crystal  case  functional  remark  result
GaAs  point defect Na_Ga, spin state with total moment 1 μB for defect charge -1 and 0 μB for defect charge -2  r²SCAN  such energies were too low in their lab check  classical (Franck-Condon) emission energy for radiative electron capture at charge -1 0.41 eV; vertical absorption energy for exciting a valence band electron to the defect at charge -1 0.55 eV
SiO2 on the polar faces of 4H-SiC (model 4)  C atom (bonded to 1 C at 1.64 Å and 3 Si at 1.90 to 1.92 Å; 3.2 Å from the defect's centre; 1.3 Å into the 4H-SiC from the interface at the Si face (0001) of 4H-SiC) at a regular C-C bond with added 2 H (charge +2; 0.1 Å into the 4H-SiC from the interface at the Si face (0001) of 4H-SiC) in a stack  PBEsol ΔSCF on HSE06 geometries  atoms' shifts narrowly missed their lab check; one small model of the interface; a bond of the stack has broken; the named bond stays whole, and another breaks  ΔBE(C 1s) vs. the interior average of defect-free 4H-SiC 1.33 eV; initial-state contribution to the C 1s core-level shift relative to the mean line position inside defect-free 4H-SiC 1.22 eV; screening contribution to the C 1s binding-energy shift, referenced to the average peak position inside the 4H-SiC without the defect 0.11 eV
CH3CH2I* dissociation to C2H5* + I* on I/Mo(110) with an initial coverage of 5.3 I atoms/nm²  1.12 nm² of surface per periodic cell  harmonic transition-state theory on RPBE//rev-vdW-DF2  the layer rearranges into a higher form than its reference, and a lower one may exist  log10 of the reverse reaction rate per site in s⁻¹ at unit coverages and 300 °C 2.9
Cu(111) with one Cu atom 4.1 Å below the surface replaced by Sc  -  BEEF-vdW on rescaled rev-vdW-DF2 geometries  the same calculation in rev-vdW-DF2 missed its lab check on pure metals  substitution energy of Sc for Cu relative to bulk Sc and bulk Cu -0.24 eV